Computed values

Ti2ZrLuP2 (I4mm), +0.75% biaxial strain parallel to (001); GGA-PBEsol; lowest optical phonon at the zone centre (negative if imaginary): 125.6 cm⁻¹
scheelite-type barium tungstate (I4_1/a); optPBE-vdW; volume: 17 Å³ per atom
Co8N (Fm-3m), shear strain of +1.5% between the [001] and [110] directions; r²SCAN; lowest optical phonon at the zone centre (negative if imaginary): 100.5 cm⁻¹
Rb2NaInCl6 (Fm-3m); revTPSS; theoretical band gap: 3.4 eV